Computed values

formula & system & functional & remark & result \\
\hline
otherwise clean AlN(10$\bar{1}$0) surface & reaction Ga(CH3)3(g) + NH2* → NH(Ga(CH3)2)* + CH4(g) (exchange with a surface group; the two bonds swap partners) at a surface Al atom, co-adsorbed H on an adjacent N, slab supercell with 1.23 nm² surface area per side & r2SCAN+rVV10 & not checked against measurements; other bonds change too; the reference surface relaxed to a lower form; the surface rearranged as it relaxed & reaction energy (from the separated reactants to the separated products) -1.67 eV; reaction energy (from the separated reactants to the adsorbed products, before desorption) -1.34 eV \\
elementary step CH$_{3}$C(CH)N* → CH$_{2}$C(CH)N* + H* at the Co/Si-terminated (110) surface of CoSi$_{2}$ & - & RPBE//rev-vdW-DF2 & not checked against measurements & reaction energy (each species adsorbed separately) 0.29 eV \\
reaction Ni(CH3CH(CH2)CH3)Cl* → Ni(CH3C(CH2)CH3)Cl* + H* on Al-terminated Ni2Al3(10-11) & - & rev-vdW-DF2 & this method puts whole depositions too far uphill & reaction energy (each species adsorbed separately) -0.11 eV \\
reaction Al(CH3CH(CH2)CH3)2(acac)* → Al(CH3CH(CH2)CH3)(acac)* + CH3CH(CH2)CH3* on Al/Cu-terminated θ-CuAl2(101) & acac: acetylacetonate & optB88-vdW//rev-vdW-DF2 & this method puts whole depositions too far uphill & reaction energy (each species adsorbed separately) -0.71 eV \\
AlClI$_{3}$(ads) → AlI$_{3}$(ads) + Cl(ads) on Al-terminated NiAl(100) & - & r2SCAN+rVV10//rev-vdW-DF2 & this method puts whole depositions too far uphill; an adsorbate has partly split & reaction energy (each species adsorbed separately) 0.08 eV \\
surface reaction BH$_{3}$_ads → BH$_{2}$_ads + H_ads on Ru(0001) with 6.9 × 10¹⁴ cm⁻² of preadsorbed Cl & periodic surface cell of 1.02 square nanometres & optB88-vdW//rev-vdW-DF2 & not checked against measurements & reaction energy (each species adsorbed separately) -0.26 eV \\
Si(110) with a single fluorine atom chemisorbed on each first-layer silicon atom & etch step (*Si)(*SiF)SiF2 + F(g) → (*SiF)SiF3 + *Si• (F• breaking the Si-Si back bond; once the site has reacted with 1 F2), lateral cell size: 1.25 nm² & rev-vdW-DF2//r2SCAN+rVV10 & not checked against measurements & reaction energy (from the separated reactants to the product) -4.27 eV; reaction energy (from the separated reactants to the product, at the best site found) -4.78 eV \\
decomposition of CH$_{3}$CNCH$_{3}$* into CH$_{3}$CNCH$_{2}$* and H* over Ni/Si-terminated NiSi(010) (lattice constants ordered b < a < c) & - & RPBE//rev-vdW-DF2 & not checked against measurements & reaction energy (each species adsorbed separately) 0.45 eV \\
the reaction H2O* → OH* + H* on Rh(111) precovered with 1.9 (Cp) per nm² & 1.57 nm² cell & optB88-vdW//rev-vdW-DF2 & not checked against measurements & reaction energy (each species adsorbed separately) -0.05 eV \\
surface reaction IrO(ads) → Ir(ads) + O(ads) on Ir(100) & - & r2SCAN+rVV10//rev-vdW-DF2 & this method puts whole depositions too far uphill & reaction energy (each species adsorbed separately) 0.91 eV \\
amorphous SiBCN with 8% H (modelled as Si28B24N54C8H10) & reaction Si-C + CH3OH → Si-OCH3 + H-C of one molecule with one Si-C bond, at one 1.9 Å bond picked as typical, with the attacked Si bonded to 2 N and 2 C, and the leaving C to 2 B and 2 Si at angles of 95°, 115° and 130° to the bond & rev-vdW-DF2 on r2SCAN+rVV10 geometries & the same calculation in r2SCAN+rVV10 missed its lab check on reaction energies; the glass is a bond-switching model; other bonds change too; this glass's gap and easiest reactions may be those of defects; the attacked bond doesn't fully break & reaction energy (from the free gas and the empty glass, negative if favourable) 2.42 eV \\
diamond(100)-(2×1), with one H on each dimer atom & etch step (*C)2(*CH)CH + H2O2(g) → (*C)2CH(OH) + *CH(OH) (H2O2 breaking the C-C dimer bond), 1.01 nm² cell & HSE06-D3(BJ)//r2SCAN+rVV10 & not checked against measurements & reaction energy (from the separated reactants to the product) -0.15 eV; reaction energy (from the separated reactants to the product, at the best site found) -0.47 eV \\
H-covered Ge(110) surface, apart from the reacting sites & reaction F* + H* → HF(g) (recombinative desorption) at two top atoms that face each other across a trough (Ge-F and Sn-H), 1.36 nm² simulation cell & r2SCAN+rVV10 & not checked against measurements & reaction energy (to the separated products) 1.77 eV; reaction energy (to the adsorbed products, before desorption) 1.16 eV; desorption energy of the gaseous product 0.60 eV \\
decomposition of SiBrI$_{2}$* to SiBrI* and I* on the Sc/Si-terminated (010) surface of ScSi indexed with c < a < b & - & rev-vdW-DF2 & not checked against measurements & reaction energy (each species adsorbed separately) -1.03 eV \\
the reaction HCOOH* → HCOO* + H* on Mo(321) precovered with 3.0 (CH3)3CN per nm² & 1.67 nm² cell & RPBE//rev-vdW-DF2 & not checked against measurements; the layer rearranges into a lower form than its reference; the layer rearranges into a higher form than its reference, and a lower one may exist; the layer has a lower arrangement that the search missed; the search may have missed a lower arrangement of the layer & reaction energy (each species adsorbed separately) -1.83 eV \\
Ge(111), with one H on each top Ge atom & reaction Ge-H* + Ti(NMe2)4 → Ge-Ti(NMe2)3* + HNMe2 (ligand exchange on a hydrogen-ended surface), 1.25 nm² cell & r2SCAN+rVV10 & not checked against measurements & reaction energy (from the separated reactants to the separated products) -0.33 eV \\
reaction Si3H8* → SiH3SiH2SiH2* + H* on Si-terminated tetragonal MoSi2(112) precovered with 3.6 (Cp) per nm² & periodic surface cell of 1.65 square nanometres & r2SCAN+rVV10//rev-vdW-DF2 & not checked against measurements; the layer rearranges into a higher form than its reference, and a lower one may exist; the search may have missed a lower arrangement of the layer & reaction energy (each species adsorbed separately) -0.12 eV \\
reaction CO2* → CO* + O* on Ru/Si-terminated CsCl-type RuSi(110) precovered with 6.2 CO per nm² & periodic surface cell of 0.97 square nanometres & rev-vdW-DF2 & not checked against measurements & reaction energy (each species adsorbed separately) -0.79 eV \\
vitreous CaMgSi$_{2}$O$_{6}$ & reaction Ca-O + HF → Ca-F + H-O of one molecule with one Ca-O bond, lowest obtained in a survey of bonds of the same type & r2SCAN+rVV10 & this method missed its lab check on reaction energies; a learned potential made the glass; the search is unsure in glasses with a metal & reaction energy (from the free gas and the empty glass, negative if favourable) -1.90 eV \\
the reaction CNH2* → NH2* + C* on Al-terminated D023-ZrAl3(110) & - & optB88-vdW//rev-vdW-DF2 & not checked against measurements & reaction energy (each species adsorbed separately) -1.29 eV \\
Langmuir–Hinshelwood step H$_{2}$* + F* → HF* + H* on Al/Ru-terminated RuAl(110) & - & optB88-vdW//rev-vdW-DF2 & not checked against measurements & reaction energy (each species adsorbed separately) 0.80 eV \\
NH$_{2}$/NH-terminated a-Si$_{3}$N$_{4}$ (4.3 NH$_{2}$ nm⁻², 4.3 NH nm⁻²) & etch step (*N)2(*NH)Si(NH2) + HF(g) → (*N)(*NH)SiF(NH2) + *NH (HF breaking the Si-N back bond (to *N)), scission of the 1.85 Å bond at the Si with starting Si-N bonds of 1.71, 1.71, 1.81 and 1.85 Å, in-plane cell area 1.16 nm² & HSE06-D3(BJ)//r2SCAN+rVV10 & not checked against measurements; its edge-sharing tetrahedra may be unusually reactive; one patch of a glass that a learned potential made; one site of one small amorphous model; the surface is metastable, as it has a lower form & reaction energy (from the separated reactants to the product) -2.14 eV \\
(101) face of α-cristobalite (SiO$_{2}$) bearing 4.9 single silanols (≡Si–OH) per square nanometre & reaction O-Pd(acac)* + N2H4 → O-Pd(NHNH2)* + Hacac (co-reactant's ligand exchange; following O-H* + Pd(acac)2 → O-Pd(acac)* + Hacac; the grafted Pd is bonded to one O and one OH of the surface), computational cell spanning 1.63 nm^2 & HSE06-D3(BJ)//r2SCAN+rVV10 with a ωB97M-V cluster correction & not checked against measurements & reaction energy (from the separated reactants to the adsorbed products, before desorption) 0.01 eV \\
conversion of surface-bound Al(CH$_{3}$)$_{2}$ and NiCl$_{2}$ into surface-bound Al(CH$_{3}$)$_{2}$Cl and NiCl on Ni(111) & - & optB88-vdW//rev-vdW-DF2 & this method puts whole depositions too far uphill; a bond is so stretched that an adsorbate may be little more than its pieces; a pose with a barely broken bond is lower & reaction energy (each species adsorbed separately) 0.33 eV \\